First-principles data

At the vdW-DF2 level, SiMe3(NMe2) adsorbed on Co(0001), with a full layer of H in fcc hollows (coverage 1.19 per nm², intact) (remark: not checked against measurements) shows an energy of adsorption, negative when adsorption is favorable of -0.56 eV.

At the RPBE-D3//r2SCAN+rVV10 level, W(CO)₆ on clean MgO(100) (undissociated, 0.71 molecules/nm²) (remark: not checked against measurements) shows an energy of adsorption, negative when adsorption is favorable of -0.22 eV.

At the HSE06-D3//r2SCAN+rVV10 level, acetic acid adsorbed on hydroxylated anatase TiO2(001), with 4.7 terminal OH per nm² (coverage 0.78 per nm², intact) (remark: not checked against measurements; the real surface's reconstruction is left out) shows an energy of adsorption, negative when adsorption is favorable of -0.87 eV.

According to RPBE//rev-vdW-DF2, CH3OH adsorbed on Si-terminated PtSi(011) (axes b < a < c) (remark: the same calculation in rev-vdW-DF2 missed its lab check) has an E_ad (negative = bound) of -0.25 eV and an energy of formation from CH₄(g), H₂O(g) and H₂(g) of 1.04 eV.

According to ωB97M-V//r2SCAN+rVV10, octamethylcyclotetrasiloxane adsorbed on α-cristobalite SiO2(101) with 4.9 single silanols per nm² (coverage 0.61 per nm², intact) (remark: the same calculation in r2SCAN+rVV10 missed its lab check) has an energy of adsorption, negative when adsorption is favorable of -1.13 eV.

According to HSE06-D3//r2SCAN+rVV10, GeH₄ on an a-Al₂O₃ surface with an OH density of 7.2 nm⁻² (undissociated, 0.90 molecules/nm²) (remark: not checked against measurements; one small patch, and a learned potential made the glass; the surface is metastable, as it has a lower form) has an energy of adsorption, negative when adsorption is favorable of -0.47 eV.

According to r2SCAN+rVV10, SiH2(NEt2)2 adsorbed on TiN(111), with a full layer of O in the places of the next N (undissociated, 0.68 molecules/nm²) (remark: not checked against measurements; an idealized termination; at best metastable, as a reacted form is lower in r2SCAN+rVV10; a bond of the surface opens) has an energy of adsorption, negative when adsorption is favorable of -1.36 eV.

According to r2SCAN+rVV10, EtI adsorbed on bare Cu2O(111) (undissociated, 0.81 molecules/nm²) (remark: not checked against measurements) has an energy of adsorption, negative when adsorption is favorable of -1.32 eV.

According to HSE06-D3//r2SCAN+rVV10, MoOCl₄ adsorbed on OH-terminated 4H-SiC(0001), with one OH on each top Si atom (undissociated, 1.02 molecules/nm²) (remark: not checked against measurements; the program warned about an electronic state; the gap nearly closes, so it's sensitive to the cell and method; an idealized termination) has an energy of adsorption, negative when adsorption is favorable of -0.64 eV.

According to r2SCAN+rVV10, acetone adsorbed on bare Ru(0001) (undissociated, 0.99 molecules/nm²) (remark: this method missed its lab check) has an energy of adsorption, negative when adsorption is favorable of -1.29 eV.

At the RPA@PBEsol//r2SCAN+rVV10 level, SiMe3(NMe2) adsorbed on Si(100)-(2×1), with one Cl on each dimer atom (undissociated, 0.85 molecules/nm²) (remark: not checked against measurements) shows an energy of adsorption, negative when adsorption is favorable of -0.32 eV.

According to ωB97M-V//r2SCAN+rVV10, PH₃ on free-standing monolayer MoS₂ with 1/16 of the top-layer S atoms removed (undissociated, 0.72 molecules/nm²) (remark: not checked against measurements) has an energy of adsorption, negative when adsorption is favorable of -0.31 eV.

At the RPA+rSE@PBEsol//r2SCAN+rVV10 level, MoF₆ adsorbate on a hydroxylated monoclinic HfO₂(1̄11) surface with terminal and bridging OH coverages of 2.3 and 2.3 per nm², respectively (undissociated, 0.76 molecules/nm²) (remark: not checked against measurements; partly dissociated, with a bond stretched by over 18%) shows an energy of adsorption, negative when adsorption is favorable of -2.44 eV.

At the RPBE-D3//r2SCAN+rVV10 level, EtOH adsorbed on hydroxylated wurtzite ZnO(10-10), with 3.0 terminal OH, 3.0 bridging OH and 3.0 H2O per nm² (undissociated, 0.75 molecules/nm²) (remark: not checked against measurements) shows an energy of adsorption, negative when adsorption is favorable of -0.68 eV.

At the r2SCAN+rVV10 level, SiH3 adsorbed on bare Ir(111) (coverage 0.98 per nm², intact) (remark: this method missed its lab check; at best metastable, as a reacted form is lower in r2SCAN+rVV10) shows an energy of adsorption, negative when adsorption is favorable of -2.87 eV.

According to vdW-DF2, Co(CO)₃(NO) on an otherwise clean Rh(111) surface (undissociated, 1.01 molecules/nm²) (remark: the same calculation in r2SCAN+rVV10 missed its lab check; at best metastable, as a reacted form is lower in r2SCAN+rVV10) has an energy of adsorption, negative when adsorption is favorable of -1.90 eV.

At the optB88-vdW//rev-vdW-DF2 level, SiClF₃ on Si-terminated Mo₃Si(110) (remark: the same calculation in rev-vdW-DF2 missed its lab check) shows an E_ad (negative = bound) of -0.37 eV and an energy of formation from HF(g), SiH₄(g), HCl(g) and H₂(g) of -5.19 eV.

According to rev-vdW-DF2, AlMe3 adsorbed on Mo(110), with half a layer of O in threefold hollows (2×1) (coverage 0.89 per nm², intact) (remark: not checked against measurements; counts from the monomer, though the vapour can be largely dimers; at best metastable, as a reacted form is lower in r2SCAN+rVV10) has an energy of adsorption, negative when adsorption is favorable of -1.26 eV.

At the rev-vdW-DF2//r2SCAN+rVV10 level, CF₄ adsorbate on hexagonal La₂O₃(0001) bearing 10.0 OH per nm² from hydroxylation (undissociated, 0.83 molecules/nm²) (remark: not checked against measurements; one of several forms of this termination; the surface is metastable, as it has a lower form) shows an energy of adsorption, negative when adsorption is favorable of -0.17 eV.

At the r2SCAN+rVV10 level, ethanethiol on the clean Cu(111) surface (undissociated, 1.14 molecules/nm²) (remark: this method missed its lab check) shows an energy of adsorption, negative when adsorption is favorable of -0.93 eV.

According to HSE06-D3//r2SCAN+rVV10, tBuOH adsorbed on bare Ge(100), with buckled dimers (p(2×2)) (undissociated, 0.78 molecules/nm²) (remark: the same calculation in r2SCAN+rVV10 missed its lab check) has an energy of adsorption, negative when adsorption is favorable of -1.00 eV.

According to rev-vdW-DF2//r2SCAN+rVV10, SiH3(NMe2) adsorbed on bare Si0.5Ge0.5(100), with buckled dimers (p(2×2)) (undissociated, 0.82 molecules/nm²) (remark: the same calculation in r2SCAN+rVV10 missed its lab check; one random arrangement of the alloy; at best metastable, as a reacted form is lower in r2SCAN+rVV10) has an energy of adsorption, negative when adsorption is favorable of -1.43 eV.

According to optB88-vdW//rev-vdW-DF2, Ru(acac)2(CO)2 adsorbed on Ru/Si-terminated CsCl-type RuSi(110) (acac: acetylacetonate) (remark: the same calculation in rev-vdW-DF2 missed its lab check) has an E_ad (negative = bound) of -1.07 eV and a formation energy taking Ru(s), CH₄(g), H₂O(g) and H₂(g) as the reference states of 12.71 eV.

At the RPBE//rev-vdW-DF2 level, cyclo[CH₂CH₂CH₂CH₂CH₂] bound to the Si termination of MnP-type RhSi(011) (indexed with b < a < c) (remark: the same calculation in rev-vdW-DF2 missed its lab check) shows an E_ad (negative = bound) of 0.29 eV and a formation energy relative to CH₄(g) and H₂(g) of 4.39 eV.

At the RPBE-D3//r2SCAN+rVV10 level, SiMe3Cl adsorbed on bare rutile SnO2(110) (undissociated, 0.78 molecules/nm²) (remark: not checked against measurements; depends on the slab's thickness; at best metastable, as a reacted form is lower in r2SCAN+rVV10) shows an energy of adsorption, negative when adsorption is favorable of -0.92 eV.

According to rev-vdW-DF2, CH₃NH₂ adsorbed on (101̄1)-oriented ε-TaN terminated by nitrogen atoms (remark: this method missed its lab check) has an E_ad (negative = bound) of -1.88 eV and an energy of formation from CH₄(g), NH₃(g) and H₂(g) of -0.85 eV.

At the ωB97M-V//r2SCAN+rVV10 level, adsorbed HfCl₄ on a bare monoclinic ZrO₂ (1̄11) surface (undissociated, 0.75 molecules/nm²) (remark: not checked against measurements; partly dissociated, with a bond stretched by over 18%) shows an energy of adsorption, negative when adsorption is favorable of -3.70 eV.

According to ωB97M-V//r2SCAN+rVV10, 2,2,6,6-tetramethyl-3,5-heptanedione (enol) adsorbed on amorphous Si3N4 with 4.3 NH2 and 4.3 NH per nm² (undissociated, 0.43 molecules/nm²) (remark: not checked against measurements; one small patch, and a learned potential made the glass; the surface is metastable, as it has a lower form; at best metastable, as a reacted form is lower in r2SCAN+rVV10) has an energy of adsorption, negative when adsorption is favorable of -0.97 eV.

According to r2SCAN+rVV10//rev-vdW-DF2, Cu(iPr-amd) adsorbed on Al-terminated θ-CuAl2(001) precovered with 6.6 CH3 per nm² (1.83 nm² cell, iPr-amd: N,N'-diisopropylacetamidinate) (remark: the same calculation in rev-vdW-DF2 missed its lab check on clean surfaces; the surface itself rearranges; the layer rearranges into a higher form than its reference, and a lower one may exist) has an E_ad (negative = bound) of -3.60 eV and a change in adsorption energy relative to the clean surface (positive = weaker binding) of 1.07 eV.

According to HSE06-D3//r2SCAN+rVV10, CO on an isolated monolayer of WSe₂ (undissociated, 0.66 molecules/nm²) (remark: not checked against measurements) has an energy of adsorption, negative when adsorption is favorable of -0.18 eV.

At the optB88-vdW level, pyrrole adsorbed on bare C54-TiSi2(001) (undissociated, 0.64 molecules/nm²) (remark: not checked against measurements; the thin slab distorts; the surface is metastable, as it has a lower form) shows an energy of adsorption, negative when adsorption is favorable of -1.25 eV.

At the rev-vdW-DF2 level, CH₂CCHCCH(ads) on RhAl(110) with Al/Rh termination (remark: this method missed its lab check) shows an E_ad (negative = bound) of -3.31 eV and a formation energy relative to CH₄(g) and H₂(g) of 6.05 eV.